| crystal | symmetry | system | observed | method | remark | result |
|---|---|---|---|---|---|---|
| TaIrSn | F-43m | - | - | rev-vdW-DF2 | - | minimum optical phonon frequency ω$_{min}$ at the Γ point (imaginary modes negative) 154.3 cm-1 |
| Ru$_6$GeSi$_2$ | P$\bar{6}$ | - | - | vdW-DF-C09 | - | average DOS within approximately ±0.2 eV of the Fermi level 0.777 states/eV per atom |
| rock-salt zinc(II) oxide | - | - | ZnO (P63mc): thermal conductivity 0.6 W/(cm K) | PET-OMat-S+D3(BJ) (machine-learned potential) | - | average κ$_L$ at 300 K 8.343 W m-1 K-1; orientation-averaged phonon thermal conductivity at 300 K for isotopically pure material 8.434 W m-1 K-1 |
| MoVS2Se2 | P-6m2 | - | - | BEEF-vdW | doubtful: it relaxed to a cell whose proportions differ from the given one's by over 8% | average DOS within approximately ±0.2 eV of the Fermi level 0.352 states/eV per atom; degree of spin polarisation around E$_F$ -53.39 %; maximum spin magnetic moment on a single atom 0.921 Bohr magnetons |
| TlMgLiO$_3$ | Imm2 | - | - | PBEsol | - | isotropic shear modulus μ (Hill approximation) 45.87 GPa; polycrystalline Young's modulus (Hill) 119.9 GPa; Poisson's ratio ν$_H$ in the Hill approximation 0.307; aggregate compressional wave velocity V$_P$ 4.828 km/s; transverse wave speed c$_T$ in a polycrystalline solid 2.547 km/s |
| IrMo | P4/mmm | - | - | LDA | - | average DOS within approximately ±0.4 eV of the Fermi level 0.625 states/eV per atom |
| AuCs$_3$C$_4$N$_4$ | R3c | - | - | evGW@r2SCAN | - | calculated electronic band gap 7.1 eV |
| ZnRu$_2$La$_2$ | Immm | - | - | WC | - | average DOS within approximately ±0.2 eV of the Fermi level 0.631 states/eV per atom |
| Sn$_3$ZnPb$_2$S$_6$ | C2/m | on the lattice of Pb2CdSn3S6 | - | HSEsol | - | calculated electronic band gap 0.7 eV |
| Pb$_2$SnSi$_5$ | Cm | - | - | PBEsol | - | aggregate compressional wave velocity V$_P$ 4.402 km/s; transverse wave speed c$_T$ in a polycrystalline solid 2.516 km/s; elastic-constant Debye temperature T$_D$ 280.8 K |
| HfRhNiCu | Pmmm | -0.8% biaxial strain in the (001) plane | - | PBEsol | - | minimum optical phonon frequency ω$_{min}$ at the Γ point (imaginary modes negative) 132.9 cm-1 |
| TlRb$_3$CsBr$_5$ | P1 | - | - | HSE06 | doubtful | m$_e$* 0.66 m_0 |